Compound & Space group & Method & Result \\
\hline
monoclinic ordered TaAs$_{0.75}$P$_{0.25}$ & C2, no. 5 & GGA-PBEsol & Voigt–Reuss–Hill shear modulus 110.7 GPa; Hill-averaged Young's modulus 280.0 GPa; Γ-point frequency of the computational cell's topmost phonon branch 365.4 cm-1; mixing enthalpy with respect to I41md TaP and I41md TaAs 11.36 meV per atom; Poisson's ratio ν$_H$ in the Hill approximation 0.265; longitudinal acoustic velocity (polycrystalline average) 5.324 km/s \\
trigonal CaZn$_2$As$_2$ & P$\bar{3}$m1, no. 164 & PET-OMAD-S (machine-learned potential) & compression modulus 62 GPa \\